Simulation summary

According to rev-vdW-DF2, Al(N(CH3)2)3 adsorbed on Al-terminated RuAl(100) precovered with 22.3 Ru per nm² (1.61 nm² cell) (remark: the program warned about an electronic state; the search may have missed a lower arrangement of the layer) has a shortest bond from adsorbate Al to surface Ru of 2.49 Å, a shortest bond from adsorbate N to surface Ru of 2.15 Å, a longest Al-N bond length within the adsorbate of 1.97 Å and a longest C-N bond length within the adsorbate of 1.48 Å.